Ba4Ca2SnGeTe8 in C2/m, +3% shear strain between [001] and [010] | r2SCAN | mean distance to the closest neighbouring atom 3.234 Å | minimum first-shell distance around Ca 3.177 Å | first-shell Ca bond distance (max.) 3.293 Å
As3 Ga2 In3 Sb2 in I-4m2, -2.4% uniaxial strain along [100], other dimensions held | r2SCAN | mean distance to the closest neighbouring atom 2.592 Å | minimum first-shell distance around Ga 2.508 Å | first-shell Ga bond distance (max.) 2.631 Å
Bi1 O2 Se1 Y1 in Cmcm, +2.4% biaxial strain in the (100) plane, other dimensions held | HSE06 | mean distance to the closest neighbouring atom 2.480 Å | minimum first-shell distance around O 2.265 Å | first-shell O bond distance (max.) 2.291 Å
AgSb2Se4 in R-3m, on the lattice of AgSb2Te4 | r²SCAN+D3(BJ) | mean distance to the closest neighbouring atom 2.829 Å | average first-shell bond length around the Se site 2.878 Å
Au1 Cs3 Ge4 in Pmmn, +2.4% biaxial strain in the (001) plane, other dimensions held | r2SCAN | mean distance to the closest neighbouring atom 2.995 Å | minimum first-shell distance around Ge 2.554 Å | first-shell Ge bond distance (max.) 2.736 Å
Dy1 Li2 Pb1 in Fm-3m | PBEsol (remark: doubtful) | mean distance to the closest neighbouring atom 2.978 Å | unit-cell edge length a 6.878 Å | mean bond length between the Li site and its 8 nearest neighbours 2.978 Å
C4H8N2O4 in C2/m, +3.6% shear strain between [100] and [010] | HSE06+D3 | mean distance to the closest neighbouring atom 1.124 Å | minimum first-shell distance around O 1.253 Å | first-shell O bond distance (max.) 1.254 Å
Pd3In4 in C2/m, on the lattice of Au3In4 | PBEsol | mean distance to the closest neighbouring atom 2.770 Å | mean bond length between the Pd site and its 8 nearest neighbours 2.825 Å
RhPdNi2Ge2 in P4mm, +1.5% uniaxial strain along [100], other dimensions held | r2SCAN | mean distance to the closest neighbouring atom 2.395 Å | minimum first-shell distance around Ge 2.367 Å | first-shell Ge bond distance (max.) 2.626 Å
Ga1 Mn4 V3 in R-3m, on the lattice of V3Mn4Si | r2SCAN (remark: doubtful) | mean distance to the closest neighbouring atom 2.433 Å | mean bond length between the Ga site and its 14 nearest neighbours 2.631 Å
BaAl2SnO6 in P4/mmm, on the lattice of BaTi2SnO6 | r2SCAN | mean distance to the closest neighbouring atom 2.095 Å | mean bond length between the Al site and its 6 nearest neighbours 1.983 Å
Pt2 S6 Se1 Te1 V2 in Cm, on the lattice of Nb2Pt2S6TeSe | PBEsol | mean distance to the closest neighbouring atom 2.374 Å | mean bond length between the V site and its 5 nearest neighbours 2.372 Å
Au2I4BrCl in Pm, on the lattice of Cu2I4BrCl | r2SCAN | mean distance to the closest neighbouring atom 2.572 Å | mean bond length between the Au site and its 4 nearest neighbours 2.708 Å
Cu2 Ho1 Ir3 in P6/mmm, on the lattice of HoCo3Cu2 | PBEsol | mean distance to the closest neighbouring atom 2.482 Å | mean bond length between the Ir site and its 8 nearest neighbours 2.423 Å
Ag2 Pb1 S4 Sn1 in I222, on the lattice of CaAg2SnS4 | HSE06 | mean distance to the closest neighbouring atom 2.478 Å | mean bond length between the Pb site and its 4 nearest neighbours 2.943 Å
C13H10N4Te5 in C2, +1.5% biaxial strain in the (010) plane, other dimensions held | HSE06+D3 | mean distance to the closest neighbouring atom 1.295 Å | minimum first-shell distance around C 1.082 Å | first-shell C bond distance (max.) 1.421 Å
C1 Mn1 N2 in P63/mmc, on the lattice of CoCN2 | r2SCAN | mean distance to the closest neighbouring atom 1.415 Å | mean bond length between the Mn site and its 6 nearest neighbours 2.034 Å
Mg1 Rh2 S4 in Fd-3m, on the lattice of MnRh2S4 | r2SCAN | mean distance to the closest neighbouring atom 2.373 Å | mean bond length between the Mg site and its 4 nearest neighbours 2.422 Å
Ag3 Nb4 in P6/mmm, on the lattice of Nb4Cu3 | r2SCAN | mean distance to the closest neighbouring atom 2.529 Å | mean bond length between the Ag site and its 4 nearest neighbours 2.472 Å
Cu2 Mo1 Zr5 in I4/mmm, on the lattice of Ti5MoCu2 | r2SCAN | mean distance to the closest neighbouring atom 2.690 Å | mean bond length between the Zr site and its 14 nearest neighbours 2.896 Å
Cu1 Ga1 Mn1 S3 in P1, spins up-down-up-down | PBEsol | mean distance to the closest neighbouring atom 2.276 Å
Cl5 Rb2 Sb1 Se1 in I4mm, +1.12% shear strain between [110] and [001] | HSE06 | mean distance to the closest neighbouring atom 2.714 Å | minimum first-shell distance around Cl 2.454 Å | first-shell Cl bond distance (max.) 2.457 Å
Cd4 Hg1 S1 Se4 in R3m, on the lattice of HgZn4SSe4 | HSE06 | mean distance to the closest neighbouring atom 2.474 Å | mean bond length between the Cd site and its 4 nearest neighbours 2.480 Å
Ca1 O8 Rb2 Se2 in R-3m, -2.25% biaxial strain in the (0001) plane, other dimensions held | HSE06 | mean distance to the closest neighbouring atom 1.861 Å | minimum first-shell distance around Ca 2.500 Å | first-shell Ca bond distance (max.) 2.500 Å